First-principles data

1. a-In–Ga–Zn–O with cation ratio In:Ga:Zn = 5:1:6, O atom (neighbours Zn at 1.94 Å (which has 3 O), Zn at 1.98 Å (4 O), Zn at 1.98 Å (4 O), In at 2.16 Å (5 O); 3.17 Å from the defect) at an O vacancy (charge +2; the missing O was bonded to 1 In and 2 Zn; nearest metals In at 2.2 Å, Zn at 2.7 Å, Zn at 2.8 Å, Zn at 2.8 Å and Zn at 3.0 Å): LAK with a full core hole on r2SCAN geometries (remark: such values missed their lab check; a learned potential made the glass; includes a lasting rearrangement of the glass) O K-edge XAS onset shift vs. the same atom in the defect-free structure -0.03 eV, O K-edge XAS spectral centroid relative to that of the same atom in the absence of the defect -0.04 eV
2. amorphous indium zinc oxide with an atomic In:Zn ratio of 2:1, O atom (neighbours Zn at 1.88 Å (which has 4 O), Zn at 2.01 Å (5 O), In at 2.12 Å (6 O); 2.95 Å from the defect) at an O vacancy (charge +2; the missing O was bonded to 2 In and 1 Zn; nearest metals In at 2.1 Å, Zn at 2.4 Å, In at 3.0 Å, Zn at 3.0 Å and In at 3.2 Å): r2SCAN with a full core hole (remark: such values missed their lab check; a learned potential made the glass; includes a lasting rearrangement of the glass) O K-edge XAS onset shift vs. the same atom in the defect-free structure -0.49 eV, O K-edge XAS spectral centroid relative to that of the same atom in the absence of the defect 0.09 eV